First-principles data

compound  symmetry  system  theory  remark  (PF/τ)_max (300 K) [×10¹⁰ W/(m K² s)]  (PF/τ)_max (600 K) [×10¹⁰ W/(m K² s)]  (PF/τ)_max (900 K) [×10¹⁰ W/(m K² s)]
silicon monoselenide  Cmc2₁  hole-type charge carriers  r2SCAN with spin–orbit coupling  The undoped crystal's own electrons and holes change the coefficient by 10 μV/K or more up to 10¹⁸ per cm³ at 600 K and up to 10¹⁹ at 900 K, and the second set's often at heavier doping and lower temperature too. Those values, of which some even have their sign reversed, hang on the gap, and on giving electrons and holes the same relaxation time. r2SCAN usually makes a gap too narrow. HSE06 gives these bands a gap of 1.01 eV  8.2  19  30